crystal & space group & system & theory & n-type PF_max (600 K, τ = 10 fs) [μW/(cm K²)] & power factor S²σ at optimal hole doping at 600 K for a relaxation time of 10 fs [μW/(cm K²)] \\
\hline
SrNdON & P4/mmm & temperature: 600, doping: 20 & a relaxation time of 10 fs in r2SCAN with spin-orbit coupling & 23.4 & 36.7 \\